First-principles data

ferroelectric lithium tantalate by r²SCAN → (s11 + s12) at T = 0 K 4.26 1/TPa, S13 at 0 K -1.23 1/TPa, S33 at 0 K 4.32 1/TPa